According to DFT (r2SCAN), the (100) surface of Cs2RbNbOF5 (I4mm) (13.3 Å film) has an average nearest-neighbour interatomic distance of 2.271 Å, a slab thickness between the outermost nuclei of 12.25 Å and a closest atom–atom distance of 1.781 Å.

At the TM level, monoclinic NaAlSe$_2$ (C2/m, #12) (remark: doubtful: it includes the strain energy of another functional's geometry) shows a formation enthalpy of -0.99 eV atom⁻¹.

According to DFT-PBEsol, a neutral Gd vacancy in orthorhombic CsGdZnTe$_3$ (Cmcm, #63) (36-atom cell) (remark: doubtful) has a total spin moment m$_s$ of the cell of 32.26 Bohr magnetons and a largest local spin magnetic moment μ$_{spin}$ of 6.929 Bohr magnetons.

According to DFT (r2SCAN), a neutral Ca vacancy (9-fold site) in tetragonal Ca$_8$Bi$_5$S (I-4, #82) (28-atom cell) has an average outward movement of the atoms coordinating the defect site of -0.168 Å and a largest displacement of a host atom of 0.946 Å.

According to DFT-PBEsol, Te substituting for As (site 1 of 2) in Sc6P2As3Sb (P-1) (1 in 9) has a ΔE$_{sub}$ of 0.39 eV.

At the TM level, Sc substituting for Zr (next to 3 S and 3 Se) in a sheet of Zr2TiS3Se3 (1 in 6) shows a computed largest gap near E$_F$ of 0.412 eV and a computed energy of the lowest unoccupied state relative to the highest occupied state of 0.000 eV.

At the hybrid DFT (HSE06) level, S substituting for Cl in Rb2PdF2Cl2 (Cmmm) (1 in 8) shows a length of lattice vector a of 8.409 Å, a b of 10.82 Å, a lattice parameter c of 3.993 Å, a mean distance between the dopant and the closest atom of 2.207 Å and a relative change in volume per atom of 0.045 %.

At the HLE16 level, the (010) surface of BaHfSe3 (Cmcm) (10.7 Å film) shows an E$_{vac}$ − E$_{CBM}$ of 4.65 eV.

At the PET-OMat-S (machine-learned potential) level, a neutral Pd antisite on the La site (next to 8 Cu and 4 Pd) in orthorhombic La$_2$PdCu$_3$ (Fmmm, #69) (36-atom cell, from the pure elements) shows an energy of formation of 1.93 eV.

At the hybrid DFT (HSE06) level, triclinic K$_2$Ag$_2$TiS$_4$ (P1, #1) shows a computed bandgap of 1.20 eV.

According to hybrid DFT (HSE06), substitutional As on the S site (3-fold site) in rhombohedral Ir$_3$S$_8$ (R-3, #148) (1 in 24) (remark: doubtful: the cell isn't fully relaxed) has a density of electronic states g(E) within roughly 0.4 eV on either side of the Fermi level of 0.059 states/eV per atom.

At the HSEsol level, rhombohedral YHBrI (R3m, #160) shows a computed bandgap of 4.01 eV.

At the HISS level, the (10-10) surface of La3AuGa3Ge2 (P-62m) (12.6 Å film) shows a computed bandgap of 0.00 eV.

At the LAK level, cubic La$_4$Po$_3$Te (Pm-3m, #221) shows a density of electronic states g(E) within roughly 0.4 eV on either side of the Fermi level of 0.668 states/eV per atom.

According to PBEsol+D3(BJ), a neutral Se antisite on the Sb site (next to 1 Se and 5 Te) in a sheet of BiSbTe$_2$Se (20-atom cell) (remark: doubtful) has a workfunction of 5.14 eV.

At the HSE12 level, the (001) face of tetragonal IrNi$_2$ (I4/mmm, #139) (20.6 Å film) (remark: doubtful: it includes the strain energy of another functional's geometry) shows a surface energy γ of 2.31 J/m².